DFT results

- CsAgIBr in Cmcm: HSE06 calculated min. direct gap 3.54 eV, calculated Eg (with SOC) 3.39 eV
- RbK2As in Fm-3m: r2SCAN+rVV10 ρ_calc 3.02 g/cm^3, decomposition energy ΔEd (compound minus competing phases) -1 meV atom⁻¹, cohesion energy 1.89 eV/atom
- Heusler MgPd2In: r²SCAN lowest principal value of ρe-ph at 300 K from the r2SCAN functional 6.18 μΩ cm, resistivity ratio of the least conductive to the most conductive direction at the r2SCAN level 1, phonon-limited electrical resistivity at 77 K from the Ziman formula 1.27 μΩ cm, r2SCAN relative temperature coefficient of the electron-phonon resistivity, d(ln ρ)/dT, at 300 K 0.346 % per K, Drude momentum relaxation time at T = 300 K calculated with r²SCAN 12.4 fs, r2SCAN plasma frequency 8.00 eV
- CaCu2Al2 in I4/mmm: r²SCAN ρ_calc 4.15 g/cm^3, cohesion energy 3.70 eV/atom, total density of states (TDOS) at EF 0.477 per eV per atom